First-principles data

Calculations on V5Al2C3 in R-3m with GGA-PBEsol yield a N(E) within ~0.4 eV of E_F of 0.504 states/eV per atom.
With vdW-DF, we obtain for Hf2 Pd1 in Fd-3m a N(E) within ~0.4 eV of E_F of 1.110 states/eV per atom.
With HSE, we obtain for calcium on the magnesium site (Ca_{Mg}) (next to 1 Mg, 9 Ni, 3 Rh and 3 Y) in Mg3 Ni7 Rh1 Y1 in Cm (sublattice concentration 1/9) a N(E) within ~0.4 eV of E_F of 0.617 states/eV per atom.
Calculations on manganese on the magnesium site (Mn_{Mg}) (next to 12 Mg) in Au1 Mg7 in Fm-3m (sublattice concentration 1/56) with GGA-PBEsol (remark: doubtful) yield a N(E) within ~0.4 eV of E_F of 0.483 states/eV per atom and a net spin magnetisation per cell of 1.825 Bohr magnetons.
With HSE, we obtain for Sb substituting for Ge (9-fold site) in Pd3Ni4Ge4 in Imm2 (1 in 12) a N(E) within ~0.4 eV of E_F of 0.278 states/eV per atom.
Calculations on a neutral vacancy on the nitrogen sublattice (V_{N}) in C1 Hf1 N3 Ti3 in Pm-3m (supercell of 32 atoms) with BEEF-vdW yield a N(E) within ~0.4 eV of E_F of 0.388 states/eV per atom.
With r2SCAN+rVV10+SOC, we obtain for cadmium on the zinc site (Cd_{Zn}) in Ni2 Rh1 Sc4 Zn1 in R-3m (sublattice concentration 1/4) a N(E) within ~0.4 eV of E_F of 0.619 states/eV per atom.
Calculations on Bi1 P1 Sc2 in R-3m with HSE yield a N(E) within ~0.4 eV of E_F of 0.254 states/eV per atom.
With HSE, we obtain for Gd1 Pt2 Si2 in P4/nmm a N(E) within ~0.4 eV of E_F of 0.365 states/eV per atom, a DOS spin polarization near E_F of -1.19 % and a largest single-site spin moment (m_max) of 7.130 Bohr magnetons.
With HISS, we obtain for a neutral vacancy on the tin sublattice (V_{Sn}) in Al1 Pt9 Sn2 in P4/mmm (supercell of 24 atoms) a N(E) within ~0.4 eV of E_F of 0.474 states/eV per atom.
With r²SCAN, we obtain for gallium on the carbon site (Ga_{C}) (site 2 of 2) in C1 Si7 in Cm (sublattice concentration 1/4) a N(E) within ~0.4 eV of E_F of 0.130 states/eV per atom.
With AM05, we obtain for V1 Zn8 in I4/mmm a N(E) within ~0.4 eV of E_F of 0.521 states/eV per atom, a DOS spin polarization near E_F of 16.00 % and a largest single-site spin moment (m_max) of 1.028 Bohr magnetons.
Calculations on neutral antisite molybdenum on the bromine sublattice (Mo_{Br}) in Br1 Mo3 S3 in R-3 (supercell of 28 atoms) with HSE yield a N(E) within ~0.4 eV of E_F of 0.354 states/eV per atom.
Calculations on a neutral vacancy on the indium sublattice (V_{In}) (next to 4 Ag, 4 In and 4 Sn) in Ag1 In2 Sn2 in I4mm (supercell of 25 atoms) with GAM yield a N(E) within ~0.4 eV of E_F of 0.438 states/eV per atom.
Calculations on Cu9 Pd2 Rh1 in P4/mmm with SG4 yield a N(E) within ~0.4 eV of E_F of 0.609 states/eV per atom.
Calculations on lead on the cobalt site (Pb_{Co}) in Hg2CuTi-type Mn2CoGe (sublattice concentration 1/8) with r²SCAN (remark: doubtful: the cell isn't fully relaxed) yield a N(E) within ~0.4 eV of E_F of 0.567 states/eV per atom, a DOS spin polarization near E_F of -20.86 %, a net spin magnetisation per cell of 59.39 Bohr magnetons and a largest single-site spin moment (m_max) of 3.881 Bohr magnetons.
With HSE, we obtain for As substituting for Ga in D019 Fe3Ga in P63/mmc (1 in 6) a N(E) within ~0.4 eV of E_F of 0.356 states/eV per atom, a DOS spin polarization near E_F of -37.39 %, a net spin magnetisation per cell of 52.91 Bohr magnetons and a largest single-site spin moment (m_max) of 3.109 Bohr magnetons.
With r2SCAN+SOC, we obtain for In1 Zn15 in P-6m2 a N(E) within ~0.4 eV of E_F of 0.195 states/eV per atom.
With OFR2, we obtain for manganese on the molybdenum site (Mn_{Mo}) in Mo1 Pt3 in P4/mmm (sublattice concentration 1/9) a N(E) within ~0.4 eV of E_F of 0.811 states/eV per atom, a DOS spin polarization near E_F of 2.51 %, a net spin magnetisation per cell of 3.637 Bohr magnetons and a largest single-site spin moment (m_max) of 3.612 Bohr magnetons.
With GGA-PBEsol, we obtain for Hf2ZrCo in Cmc21 a N(E) within ~0.4 eV of E_F of 1.133 states/eV per atom and a Zr3Co–Hf3Co mixing energy (Cmcm endmembers as reference) of 2.298 meV atom⁻¹.
Calculations on a neutral Mg vacancy in Mg4Bi3 in I-43d (28-atom cell) with r2SCAN+SOC yield a N(E) within ~0.4 eV of E_F of 0.445 states/eV per atom.
With optPBE-vdW, we obtain for a neutral vacancy on the aluminum sublattice (V_{Al}) (site 2 of 2) in Ag6 Al6 Ca1 in C2/m (supercell of 26 atoms) a N(E) within ~0.4 eV of E_F of 0.315 states/eV per atom.
Calculations on chlorine on the sulfur site (Cl_{S}) (site 2 of 6) in Nb1 S6 Te2 W3 in P3m1 (sublattice concentration 1/18) with r2SCAN+D3(BJ) yield a N(E) within ~0.4 eV of E_F of 0.226 states/eV per atom.
Calculations on mercury on the aluminum site (Hg_{Al}) in Ag4 Al1 Au5 in P4/mmm (sublattice concentration 1/4) with r²SCAN yield a N(E) within ~0.4 eV of E_F of 0.261 states/eV per atom.